Simulation summary

According to DFT (r2SCAN), the MgHf₅N₆ (101̄) surface (C2/m, monoclinic) has a surface energy of 1.64 J/m2. According to DFT (r2SCAN), the Ca₃Al₂Ge₃ (100) surface (Pnma, orthorhombic) has a surface energy of 0.75 J/m2. According to DFT (r2SCAN), the HgBiSb (011̄1) surface (P3m1, trigonal) has a surface energy of 0.29 J/m2. At the r²SCAN+rVV10 level, the LiTaWO₆ (011̄5) surface (R3, rhombohedral) shows a surface energy of 1.27 J/m2. According to DFT (r2SCAN), the PbMg₃Zn₁₂Te₁₆ (100) surface (I4̄m2, tetragonal) has a surface energy of 0.27 J/m2. At the DFT (PBEsol) level, the C14 Ti₂Ni₃Si (202̄3) surface (non-spin-polarized) shows a surface energy of 2.53 J/m2. According to DFT (r2SCAN), the Co₄Pt (101) surface (I4/m, tetragonal) has a surface energy of 2.25 J/m2. According to r²SCAN+rVV10, the Ag₃GeTe₄ (101) surface (I4̄2m, tetragonal) has a surface energy of 0.40 J/m2. According to DFT (r2SCAN), the (121) surface of MgInGaO4 (Imma) has a surface energy of 1.55 J/m2. According to r²SCAN+rVV10, the HfP (112̄0) surface (P6̄m2, hexagonal) has a surface energy of 2.00 J/m2. At the DFT (r2SCAN) level, the (100) surface of Ni3O4 (Fd-3m) shows a surface energy of 1.19 J/m2. According to DFT (r2SCAN), the (311) surface of Li2BaSrH6 (Fm-3m) has a surface energy of 0.71 J/m2. At the DFT (r2SCAN) level, the SrCaYBiO₆ (001) surface (P1̄, triclinic) (remark: may be polar) shows a surface energy of 1.19 J/m2. At the DFT (r2SCAN) level, the (111) surface of Sr(SCN)2 (C2/c) shows a surface energy of 0.22 J/m2. According to DFT (LDA), the Ni₃B (101) surface (Pnma, orthorhombic) (non-spin-polarized) has a surface energy of 2.80 J/m2. According to DFT (r2SCAN), the (111) facet of hatchite (TlAgPbAs₂S₅) has a surface energy of 0.15 J/m2. At the DFT (r2SCAN) level, the La₃ZnSi₃ (001) surface (Cmcm, orthorhombic) shows a surface energy of 0.72 J/m2. At the DFT (r2SCAN) level, the (100) surface of Ga5As3Te3 (Pmm2) shows a surface energy of 0.49 J/m2. According to DFT (r2SCAN), the (01-15) surface of Ba2MgC6O6N6 (R-3) has a surface energy of 0.45 J/m2. According to DFT (r2SCAN), the (114) surface of MoB (I41/amd) has a surface energy of 3.06 J/m2. According to DFT (r2SCAN), the (10-11) surface of Sr7ZrSi6O21 (R-3) has a surface energy of 1.11 J/m2. According to r²SCAN+rVV10, the Ca₂ZnAsN (211) surface (P4/mmm, tetragonal) has a surface energy of 1.07 J/m2. According to DFT (r2SCAN), the (001) surface of Ag2In2GeS6 (Cc) has a surface energy of 0.44 J/m2. According to DFT (r2SCAN), the Ti₁₂SnSb₃ (001) surface (Pmmm, orthorhombic) has a surface energy of 1.64 J/m2.